Q: What does MACE-MPA-0 (machine-learned potential) give for Hg2Tl4SeS (P2/m) (remark: doubtful: it relaxed to a cell whose proportions differ from the given one's by over 8%)?
A: The shear modulus (Hill average) is 3.92 GPa, the Young's modulus (Hill average) is 10.19 GPa, the Poisson's ratio (Hill average) is 0.299, the longitudinal speed of sound in a polycrystal is 1.329 km/s, the transverse speed of sound in a polycrystal is 0.711 km/s and the elastic Debye temperature is 71.88 K.

Q: What does r2SCAN meta-GGA give for zinc blende cadmium selenide?
A: The bulk modulus is 52 GPa.
In the lab, CdSe (P63mc) shows a bulk modulus of 55 GPa.

Task: estimate the MACE-MPA-0 (machine-learned potential) result for Ba4CaO5 (I4/m).
Answer: elastic constant C44 34.95 GPa, Poisson's ratio (Hill average) 0.262, longitudinal speed of sound in a polycrystal 4.600 km/s, transverse speed of sound in a polycrystal 2.612 km/s and elastic Debye temperature 316.9 K

Q: What does rev-vdW-DF2 give for molybdenum trisulphide (Pnma) (+2.4% biaxial strain in the (001) plane, other dimensions held)?
A: The calculated smallest direct gap is 0.994 eV.

Q: What does DFT-LDA give for WAl12 (Im-3)?
A: The calculated band gap is 0.0 eV.

Task: estimate the PET-MAD-S 1.6 (machine-learned potential) result for SnSi8C (R3m).
Answer: formation energy 0.3 eV/atom

Task: estimate the HSEsol result for IrB (Cmcm) (-1.5% biaxial strain in the (010) plane).
Answer: volume 11 Å³/atom

Task: estimate the r2SCAN meta-GGA result for In2GaBAs4 (I-42m).
Answer: volume 23 Å³/atom

Q: What does PET-OMat-S (machine-learned potential) give for NbRuCu4 (F-43m)?
A: The bulk modulus is 184 GPa.

Q: What does r2SCAN meta-GGA give for La6Al2NO (Fm-3m) (-3% biaxial strain in the (110) plane)?
A: The energy relative to the unstrained cell is 21.67 meV/atom and the mean in-plane stress, positive in tension is -4.591 GPa.

Task: estimate the optB88-vdW result for Ba2PbMoO6 (I4/m).
Answer: calculated smallest direct gap 1.480 eV

Task: estimate the HSE06 hybrid DFT result for Al4CN2Se (I-42m).
Answer: density 3.600 g/cm³, mean distance to the nearest neighbour 1.994 Å, lattice constant a 4.772 Å, lattice constant c 9.191 Å and mean distance from the Se site to its 4 nearest neighbours 2.347 Å

Task: estimate the r2SCAN meta-GGA result for GdSbO4 (I41/a).
Answer: magnetic moment 1.2 μB/atom

Task: estimate the PET-MAD-S 1.6 (machine-learned potential) result for PbHgSe2 (I-42d) (remark: doubtful: the cell is unstable against strain in DFT).
Answer: elastic constant C11 47.51 GPa, elastic constant C12 39.70 GPa, elastic constant C13 37.16 GPa, elastic constant C33 34.77 GPa and elastic constant C44 -5.72 GPa

Q: What does vdW-DF2 give for EuCuTeF (P4/nmm)?
A: The volume is 23 Å³/atom.

Task: estimate the DFT (PBEsol) result for Au2CdSiSe2Te2 (Fmm2).
Answer: volume 27 Å³/atom

Q: What does DFT (PBEsol) give for Pb3TaSn2O9 (P-3m1)?
A: The density of states within about 0.4 eV of the Fermi level is 0.245 states/eV per atom.

Task: estimate the r2SCAN meta-GGA result for CsRbV2N4 (F-43m) (-1.2% biaxial strain in the (001) plane).
Answer: energy relative to the unstrained cell 2.277 meV/atom and mean in-plane stress, positive in tension -1.615 GPa

Q: What does HLE16 give for Li2BaSnO4 (I-42m) (remark: doubtful)?
A: The hole mass (harmonic mean over directions) is 2.279 m_e.

Task: estimate the MS-B86bl result for Ti2Co4GaAl (I-4m2) (remark: doubtful: it includes the strain energy of another functional's geometry).
Answer: energy relative to the P4/mmm order with 100% unlike pairs 101.2 meV/atom

Q: What does DFT (PBEsol) give for ZnTe (F-43m) (+2.25% shear strain between [110] and [001])?
A: The hole mass (harmonic mean over directions) is 0.196 m_e, the energy relative to the unstrained cell is 1.420 meV/atom and the shear stress is 0.723 GPa.
Experiment gives unstrained ZnTe (zinc blende, F-43m) a hole mass of 0.6 m_e (single value).

Task: estimate the HSE06 hybrid DFT result for Ti3VC2P2 (P-6m2) (P-6m2 order with 15% unlike pairs).
Answer: calculated band gap 0.0 eV

Q: What does PET-OMAD-S (machine-learned potential) give for Hf2InN (R3m)?
A: The volume is 16 Å³/atom.

Task: estimate the r2SCAN meta-GGA result for Mg2Ta2Sc (I4/mmm).
Answer: density 7.543 g/cm³, mean distance to the nearest neighbour 2.917 Å, lattice constant a 2.917 Å, lattice constant c 23.57 Å and mean distance from the Ta site to its 12 nearest neighbours 3.038 Å